aluminum nitride, defect pair of an Y atom occupying an Al lattice site and a N self-interstitial, charge +1, spin 1, about C1 symmetry, nucleus: N with 4 Al at 1.85 to 1.91 Å, 3.61 Å from the atom with the most spin / r²SCAN on HSE06 geometries (remark: in a test radical the isotropic part was over 25% off the all-electron value) / isotropic hyperfine parameter A_iso of ¹⁴N: 3.50 MHz / ¹⁴N anisotropic hyperfine constant b (A∥ = a + 2b): 0.99 MHz
gallium nitride, defect pair of a S atom occupying a N lattice site and a Ga vacancy defect, charge +1, spin 3/2, about C3v symmetry, nucleus: N with 3 Ga at 1.93 to 1.94 Å, with the most spin, mean of 3 alike / HSE06 (remark: the ground state is unsure) / isotropic hyperfine parameter A_iso of ¹⁴N: 12.2 MHz / ¹⁴N anisotropic hyperfine constant b (A∥ = a + 2b): 13.0 MHz / ¹⁴N quadrupole coupling constant e²qQ/h: 4.24 MHz / EFG asymmetry parameter η: 0.02 / site spin magnetisation (Voronoi-cell integration): 0.854 electrons / s contribution to the site's PAW-sphere spin magnetisation: 0.024 electrons